DFT results

## Zr3Pt (I-42m, No. 121)
DFT (r2SCAN) results
calculated density: 9.25 g/cm^3
cohesion energy: 6.32 eV atom⁻¹
density of states at the Fermi level: 1.01 per eV per atom

## GdBO3 (Pnma)
DFT-PBE results
formation energy per atom: -3.02 eV atom⁻¹

## Eu2Pd6B (Fm-3m, No. 225)
DFT (r2SCAN) results
net magnetization: 0.00 μB/atom

## TiNBr (Pca2_1, No. 29)
r²SCAN+rVV10 results
calculated density: 3.43 g/cm^3
formation energy ΔE_cp relative to the most competing phases: 156 meV/atom
cohesion energy: 5.22 eV atom⁻¹

## Rb2Hf(BO3)2 (R-3m)
DFT (r2SCAN) results
net magnetization: 0.00 μB/atom

## PtICl (R-3m, No. 166)
r²SCAN+rVV10 results
calculated density: 6.94 g/cm^3
cohesion energy: 3.31 eV atom⁻¹

## YAsS (Pnma)
DFT (r2SCAN) results
net magnetization: 0.00 μB/atom

## MnFe2GeO6 (R3, No. 146)
r²SCAN+U results
formation energy per atom: -1.82 eV atom⁻¹

## AgNdS2 (P21/c)
DFT-PBE results
volume per atom: 22.2 Å^3/atom

## tolbachite (CuCl2)
r²SCAN+rVV10 results
calculated density: 3.51 g/cm^3
formation energy ΔE_cp relative to the most competing phases: -157 meV/atom
cohesion energy: 3.06 eV atom⁻¹
measured: density 3.39 g/cm³ (293 to 298 K), cohesive energy 2.85 eV per atom (heats of formation)

## Ag2MnO2 (C2/m, No. 12)
hybrid DFT (HSE06) results
calculated density: 7.49 g/cm^3

## K3Bi2Cl9 (P321, No. 150)
r²SCAN+rVV10 results
formation energy per atom: -1.68 eV atom⁻¹

## Cs3NaS (Pm-3m, No. 221)
DFT-PBE results
volume per atom: 65.0 Å^3/atom

## Rb4Pb2Ti3O7 (P-1)
r²SCAN+rVV10 results
net magnetization: 0.00 μB/atom

## LiTlSnF6 (P312)
hybrid DFT (HSE06) results
calculated E_g^dir: 5.52 eV

## LaPaOF5 (Amm2, No. 38)
DFT (r2SCAN) results
maximum local moment m_max: 0.81 μB
μ_0M: 0.11 T
energy advantage of parallel spin alignment over the best alternative arrangement: 5 meV per magnetic atom